Computed values

Formula & Symmetry & Case & Theory & Remark & Surface energy [J/m²] \\
\hline
LaIrSn3 & I4mm & (100) surface, 9.5 Å film & r²SCAN & - & 0.79 \\
Al5 Ba1 Pd2 (010) & Immm, no. 71 & 11.0 Å film & PET-MAD-S 1.6 (machine-learned potential) & - & 1.23 \\
Mg1 Pb1 Se3 Sn1 (11$\bar{2}$0) & P3m1, no. 156 & 4.1 Å film & HSEsol & doubtful: it includes the strain energy of another functional's geometry & 0.21 \\
Al1 As1 Ga1 N1 (100) & Pmn2$_1$, no. 31 & 8.7 Å film & HSE06 & doubtful: it includes the strain energy of another functional's geometry & 0.58 \\
Mg2FeGa3 & Cmcm & (010) surface, 8.5 Å film & r²SCAN & - & 1.28 \\
SrMgPt2Si2 & P-3m1 & (11-20) surface, 8.5 Å film & TM & doubtful: it includes the strain energy of another functional's geometry & 1.24 \\
Cu4 Ni1 Pt5 (110) & P4/mmm, no. 123 & 7.7 Å film & HSE12 & doubtful: it includes the strain energy of another functional's geometry & 1.70 \\
lead monosulfide (11$\bar{2}$0) & P6$_3$/mmc, no. 194 & 8.1 Å film & LDA & doubtful: it includes the strain energy of another functional's geometry & 0.45 \\
Rh3Sn & I4/mmm & (100) surface, 5.9 Å film & r2SCAN+rVV10 & doubtful: it includes the strain energy of another functional's geometry & 2.15 \\
Ba2AgSbO6 & I4/m & (100) surface, 8.4 Å film & vdW-DF-cx & doubtful: it includes the strain energy of another functional's geometry & 1.19 \\
Au3 In1 Sb2 (110) & I4/mmm, no. 139 & 5.6 Å film & r2SCAN+SOC & doubtful: it includes the strain energy of another functional's geometry & 0.51 \\
Ga1 Rh1 V2 (100) & I4/mmm, no. 139 & 4.1 Å film & r²SCAN & - & 2.17 \\